- Sr4PbO5 (I4), neutral Cu interstitial, 30-atom cell, from the pure elements: r²SCAN+rVV10 (remark: doubtful: it includes the strain energy of another functional's geometry) defect formation energy 4.01 eV
- MgAu3Cu (C2/c), neutral Mg monovacancy, relative to the pure elements, supercell of 30 atoms: PBEsol defect formation energy 2.03 eV
- Ga7NP2As4 (P1), neutral Ga monovacancy (site 4 of 7), relative to the pure elements, supercell of 28 atoms: HSE06 (remark: doubtful: it includes the strain energy of another functional's geometry) defect formation energy 4.15 eV
- HfPtSe2Te2, neutral Pt on the Hf site in a sheet, relative to the pure elements, supercell of 36 atoms: PET-MAD-S 1.6 (machine-learned potential) defect formation energy 2.34 eV